Task: estimate the r2SCAN result for Y3Ag2Al3 (space group Cmcm).
Answer: shortest Ag–Al distance 2.62 Å and shortest Y–Al distance 3.14 Å

Q: What does r²SCAN+rVV10 give for LaCuSnSe3 (space group P21/m)?
A: The elastic modulus c46 is -3.6 GPa.

Task: estimate the r2SCAN result for Au14GaSb (space group Amm2).
Answer: resistivity × MFP, worst axis 16.0 ×10⁻¹⁶ Ω m²

Q: What does r2SCAN give for barium metatantalate (BaTa2O6) (space group C2/m)?
A: The elastic modulus c44 is 43.1 GPa, the elastic modulus c55 is 53.7 GPa, the elastic modulus c66 is 45.4 GPa, the elastic modulus c15 is 32.7 GPa, the elastic modulus c25 is 19.4 GPa and the elastic modulus c35 is 4.5 GPa.

Task: estimate the r2SCAN result for CaVO2(PO4) (space group P21/c).
Answer: enthalpy of formation -2.80 eV atom⁻¹

Q: What does r2SCAN give for CsNF6 (space group R-3m)?
A: The average volume per atom is 16.0 A^3/atom.

Q: What does r2SCAN give for YPdGe2 (space group Immm)?
A: The interband part of Im ε(ω) at a photon energy of 3 eV is 14 and the interband part of Im ε(ω) at a photon energy of 5 eV is 9.0.

Q: What does r²SCAN+U+rVV10 give for InTiVI6 (space group C2)?
A: The magnetic polarization J is 0.14 T.